When a Si atom (in SiH2; bonded to 2 H, and to O of the surface) of the adsorbed product of the step O-SiH2(NEt2)* + H → O-SiH2* + HNEt2 (earlier: SiH2(NEt2)2 binds at O-H and loses NEt2 as HNEt2) on SiO2(101) (α-cristobalite, single SiOH: 4.9 nm⁻²) (adsorbate coverage of 0.61 per nm²) is calculated with PBEsol ΔSCF on r²SCAN+rVV10 geometries (remark: its lab check passed, but had no case like this; the product may have lower forms), the Si 2p3/2 binding energy (referenced to the vacuum level of the adsorbate-free surface, calibrated to one measured line) is 107.52 eV and the Si 2p3/2 chemical shift referenced to the substrate's own Si 2p3/2 line is -0.89 eV.